HSE06 run on monoclinic HfO2 [P21/c, #14], Co incorporated on the Hf sublattice, spin-polarized, total moment 2 μB at charge state +1 and 3 μB at charge state 0, not the lowest-energy structure but a metastable one at charge state 0 (remark: the same atoms are lower as another defect; the spin is unsure; a lower electronic state was found; such energies were too low in their lab check) finished: E_em^vert (e⁻ capture, initial q = +1) = 3.80 eV